Simulation summary

| Formula | Symmetry | System | Theory | Remark | Bulk modulus B0 [GPa] | measured |
|---|---|---|---|---|---|---|
| AlRu9 | P-6m2, #187 | - | SevenNet-0 (machine-learned potential) | - | 268 | - |
| Ru2HgP | Cmcm, #63 | - | MACE-MPA-0 (machine-learned potential) | doubtful: it relaxed to a cell whose proportions differ from the given one's by over 8% | 139 | - |
| Pd3PtP | C2/m, #12 | - | PET-MAD-S 1.6 (machine-learned potential) | - | 162 | - |
| Ca2InBi5 | I4/mmm | - | vdW-DF2 | - | 33 | - |
| CsNa2Bi | Pmmn | on the lattice of RbNa2Bi | GGA-PBEsol | - | 14 | - |
| Ga4B4As6BiSb | Pm, #6 | - | PET-OMAD-S (machine-learned potential) | - | 81 | - |
| Li2HfBr6 | P-31m | - | rev-vdW-DF2 | - | 16 | - |
| Ga4SiC4 | P63mc, #186 | lattice parameters set to Al4SiC4 values | GGA-PBEsol | - | 203 | - |
| BaRa2Ga3Si3H3 | R3 | on the lattice of BaRa2Al3Si3H3 | GGA-PBEsol | - | 46 | - |
| NaCl-type SrO | - | - | PET-OMat-S (machine-learned potential) | - | 84 | bulk modulus 91 GPa |
| RbBeP | P63/mmc | - | MACE-MPA-0 (machine-learned potential) | - | 44 | - |
| RuCo2Ti3Si3 | Cm, #8 | - | PET-OMat-S (machine-learned potential) | - | 143 | - |
| LaHAt2 | R3m | - | rev-vdW-DF2 | - | 23 | - |
| YSc2As3 | I4/mmm | on the lattice of YSc2Sb3 | PET-OMAD-S (machine-learned potential) | - | 36 | - |
| Ru4Zr2HfGe2Si2 | Immm, #71 | - | r²SCAN | - | 199 | - |
| AgHfSi2 | P4/nmm, #129 | - | SevenNet-l3i5 (machine-learned potential) | - | 122 | - |
| Ag9Zn | Pmmm | - | PET-MAD-S 1.6 (machine-learned potential) | - | 84 | - |
| PdBaO3 | P63mc, #186 | - | MACE-MPA-0 (machine-learned potential) | - | 62 | - |
| Ru2CuAg2 | I4/mmm, #139 | - | GGA-PBEsol | - | 180 | - |
| Ag3TlTiS4 | P-43m | - | BLYP | - | 27 | - |
| SnPb4S2Se3 | R-3m, #166 | - | PET-OMat-S (machine-learned potential) | - | 48 | - |
| TlCaNaGe | F-43m, #216 | - | PET-OMat-S (machine-learned potential) | - | 31 | - |
| Co2YCaSi | Imm2, #44 | lattice parameters set to CaYCo2Ga values | GGA-PBEsol | - | 75 | - |
| GaAuHf | P-62m, #189 | lattice parameters set to HfRhGa values | r²SCAN | - | 209 | - |
| ZnCd2Mg2Se5 | Imm2, #44 | - | PET-OMat-S (machine-learned potential) | - | 47 | - |
| Pd2AuNiSn4 | P-3m1 | - | MACE-MPA-0 (machine-learned potential) | - | 87 | - |
| Zr3As | I-4, #82 | - | PET-OMat-S (machine-learned potential) | - | 114 | - |
| Ba5Se4Te | I4/m, #87 | - | PET-OMat-S (machine-learned potential) | - | 33 | - |
| Ga5InP3As3 | Pmm2, #25 | - | SevenNet-0 (machine-learned potential) | - | 65 | - |
| ZnPb3S4 | P4/mmm, #123 | - | PET-MAD-S 1.6 (machine-learned potential) | - | 52 | - |
| Ga2BaSe2Te2 | Cccm, #66 | - | HISS | - | 27 | - |
| Ca2In6Cd | P-3m1 | - | r²SCAN | - | 45 | - |